First-principles data

polar orthorhombic (Pca21) ZrO2 with Al on 6.25% of the cation sites and Ta on 6.25% of the cation sites, clamped to the polar phase's (001) plane at -2% biaxial strain, in its own lowest orientation, one quasi-random Zr28Al2Ta2O64 cell by DFT-LDA (remark: not checked against measurements) => relative energy with respect to the ferroelectric Pca2_1 film -17.5 meV per formula unit
4H-carborundum (P6<sub>3</sub>mc), (As<sub>Si</sub>–H<sub>i</sub>) defect complex, cubic-like Si lattice site (k), N↑ − N↓ = 0 at charge +2 and 1 at charge +1 (moments in μB), local-minimum but not lowest-energy structure at charge +2 by HSE06 hybrid DFT (remark: one charge is never the lowest (negative U); the pair isn't bound at some charges; the carrier changes its orbital on the way; one vibration describes it poorly; from an extrapolated curve; such barriers missed their lab check, and real ones can be far lower) => Marcus activation energy for electron capture by the defect in charge state +2 0.04 eV, hole capture barrier from Marcus theory (initial charge state +1) 0.01 eV
hydroxylated rutile SnO2(110), with 4.7 terminal OH and 4.7 bridging OH per nm², reaction O-SnI3* + H2O → O-SnI2(OH)* + HI (co-reactant's ligand exchange; following O-H* + SnI4 → O-SnI3* + HI; the grafted Sn is bonded to one O and one OH of the surface), periodic cell with a 1.29 nm² cross section by r²SCAN+rVV10 (remark: sensitive to the slab's thickness; the saddle may be that of another motion) => saddle-point distance R(H···I) of the bond formed in the reaction 1.62 Å, saddle-point distance R(Sn···O) of the bond formed in the reaction 1.97 Å, TS bond length of the scissile O-H bond 3.24 Å, TS bond length of the scissile Sn-I bond 5.19 Å
α-cristobalite SiO2(101) with 4.9 single silanols per nm², reaction O-TaCl2(OH)2* + H2O → O-TaCl(OH)3* + HCl (co-reactant's ligand exchange; following O-H* + TaCl5 → O-TaCl4* + HCl and then O-TaCl4* + H2O → O-TaCl3(OH)* + HCl and then O-TaCl3(OH)* + H2O → O-TaCl2(OH)2* + HCl; the grafted Ta is bonded to one O and one OH of the surface), 1.63 nm² cell by r²SCAN+rVV10 (remark: the saddle may be that of another motion; so low a frequency is only rough) => lower bound on the imaginary barrier frequency ω‡ 42 cm-1
reaction Hf(NH2)CpCl2* + H* → Hf(NH2)CpCl* + HCl* on Hf/N-terminated HfN(100) by rev-vdW-DF2 (remark: this method missed its lab check; freeing the products takes more than this barrier; only an estimate, as no saddle converged; a reactant or product has no intact minimum) => ΔE‡ from the separately adsorbed reactants 2.25 eV
O interstitial defect near the interface between SiO<sub>2</sub> and the underlying Si<sub>3</sub>N<sub>4</sub>, 1.5 Å deep in the amorphous Si<sub>3</sub>N<sub>4</sub> measured from interface #2, number of Si bonds 3 for charge +2 e and 2 for charge -2 e by HSE06 hybrid DFT (remark: one site in one model; the defect moves or rebonds away from this site; its depth differs with its charge; this method missed its lab check) => isotropic HFCC (17O) of the atom with the largest spin population, charge state -1 -37.0 MHz
β-Si3N4(0001) with 6.0 NH2 and 6.0 NH per nm², reaction N-SiH2I* + NH2 → N-SiH2(NH2)* + I (ligand's substitution by a radical; following N-H* + SiH2I2 → N-SiH2I* + HI; the grafted Si is bonded to one NH of the surface), 1.50 nm² cell by rev-vdW-DF2//r²SCAN+rVV10 (remark: not checked against measurements; the products apart lie too high, without the free I atom's spin-orbit coupling) => final-state energy with the by-product desorbed, referenced to the isolated reactants -0.98 eV, ΔE for desorption of the volatile product 0.53 eV
partially F-substituted Si(100)-(2×1):Br (one Br per dimer atom, 5.1 Br nm⁻² exchanged for F), removal of one surface atom as SiF4(g), lateral cell area of 1.18 nm² by rev-vdW-DF2//r²SCAN+rVV10 (remark: not checked against measurements; an upper bound) => energy cost of removal at the easiest site found, with any ligands abstracted from the surface 4.22 eV
amorphous gallium zinc oxide with an atomic Ga:Zn ratio of 2:1, O atom (bonded to 2 Ga and 1 Zn; 3.33 Å from the defect) at interstitial H (charge -1; as H on metal; nearest metals Ga at 1.6 Å, Zn at 1.8 Å, Ga at 3.0 Å, Ga at 3.1 Å and Ga at 3.2 Å) by LAK on r²SCAN geometries (remark: such values missed their lab check; a learned potential made the glass; usually not the lowest form at this charge; includes a lasting rearrangement of the glass; the sign means little, as η is near 1) => NQCC C_Q for ¹⁷O 2.74 MHz
polar o-ZrO<sub>2</sub> with 12.5% of the cations replaced by La and 3.12% of the O sites left vacant as compensation, in-plane lattice fixed to the polar phase's (001) plane at +2% biaxial strain, most stable orientation of this phase, one Zr<sub>28</sub>La<sub>4</sub>O<sub>62</sub> special quasirandom structure by DFT (PBEsol) (remark: not checked against measurements; the polar phase is strongly distorted; the best-oriented polar phase is strongly distorted) => relative energy with respect to the ferroelectric Pca2_1 film -14.9 meV per formula unit
hafnon (hafnium(IV) silicate), Mn<sub>Hf</sub>, charge +1, spin 2, about Cs symmetry, nucleus: Mn with 6 O at 1.89 to 2.10 Å, part of the defect and with the most spin by PBEsol on HSE06 geometries (remark: transition-metal guests' couplings missed their lab check; the ground state is unsure; the orbital term is left out, and may be large) => ⁵⁵Mn Fermi contact parameter -98.3 MHz, ⁵⁵Mn anisotropic hyperfine coupling b (A∥ = a + 2b) 4.68 MHz
one S atom on free-standing monolayer 1H-WSe2 with one Se vacancy in the upper face, where it lands from below by HSE06-D3(BJ) on r²SCAN+rVV10 geometries => theoretical E<sub>gap</sub>(Γ) for a sheet supercell of 80 atoms 1.66 eV